Ru2LaSiGeN in I4mm / vdW-DF2 (remark: doubtful: it includes the strain energy of another functional's geometry) / energy of mixing from LaRu2Si2N and LaRu2Ge2N in the I4/mmm structure 1.247 meV/atom
La2Ru4Si3GeN2 in Amm2 / DFT-LDA (remark: doubtful: it includes the strain energy of another functional's geometry) / energy of mixing from LaRu2Si2N and LaRu2Ge2N in the I4/mmm structure 2.279 meV/atom